DFT results

Task: estimate the HSE06 result for the (100) o-LuFeO3 surface (11.0 Å thick film).
Answer: EA 3.67 eV

Q: What does TPSS give for a neutral vacancy on the Ga sublattice (V_Ga) in In2GaAlN4 (P-42m) (32-atom supercell)?
A: The calculated HOMO-LUMO energy gap ΔEHL is 0.183 eV.

Task: estimate the r2SCAN result for the (100) Rb2AgNbSe4 surface (Fddd) (4.5 Å thick film).
Answer: work function Φ 3.57 eV

Q: What does HSE06 give for a B dopant on a C site (B_C) in CaLa2CBi (P4/mmm) (dopant: B, 16.7%)?
A: The DOS near EF (about ±0.4 eV) is 0.394 states/eV per atom.

Q: What does PBEsol give for Nb substituting for Pd in kotulskite (PdTe) (P63/mmc) (1 in 16)?
A: The ΔE_sub is 0.71 eV.

Q: What does DD-RSH-CAM give for W4Se3Te5 (P3m1)?
A: The calculated max. energy gap near EF is 1.091 eV and the calculated HOMO-LUMO energy gap ΔEHL is 1.091 eV.

Task: estimate the HSE03 result for WSn3S5Se3 (Cm).
Answer: DOS near EF (about ±0.4 eV) 0.348 states/eV per atom

Q: What does PBEsol give for CaAu2Si2 (I4/mmm)?
A: The calculated band gap Eg is 0.00 eV.